Simulation summary

r2SCAN predicts that a Zn atom (bonded to 4 O; 3.25 Å from the defect) at an O vacancy holding one H (charge +1; as H on metal; the missing O was bonded to 2 In and 1 Ga; nearest metals Ga at 1.8 Å, In at 2.3 Å, In at 2.7 Å, Zn at 3.2 Å and In at 3.5 Å) in underdense amorphous InGaZnO4 of density 4.75 g/cm³ (remark: such values missed their lab check; a learned potential made the glass) has a QCC C_Q for Zn-67 of 14.4 MHz and an asymmetry parameter of the nuclear quadrupole interaction of 0.57.